First-principles data

When a substitutional beryllium dopant neighboring a substitutional beryllium dopant in cubic diamond (C) (charge +1, spin 1/2, about Cs symmetry, nucleus: C with 4 C at 1.54 to 1.56 Å, 2.46 Å from the atom with the most spin) is calculated with DFT-HSE06, the principal ¹³C hyperfine value (smallest in size) is 8.21 MHz, the principal ¹³C hyperfine value (middle in size) is 8.68 MHz, the principal ¹³C hyperfine value (largest in size) is 19.7 MHz and the core-polarization part of the isotropic ¹³C hyperfine coupling is -3.86 MHz.

We ran DFT-HSE06 on beryllium at the silicon position in 4H-SiC (4H polytype, charge -1, spin 1/2, on the hexagonal site of Si, about Cs symmetry, nucleus: C with 3 Si at 1.85 to 1.86 Å, with the most spin) and found that its principal ¹³C hyperfine value (smallest in size) is 21.6 MHz, its principal ¹³C hyperfine value (middle in size) is 21.7 MHz, its principal ¹³C hyperfine value (largest in size) is 179 MHz and its core-polarization part of the isotropic ¹³C hyperfine coupling is -60.3 MHz.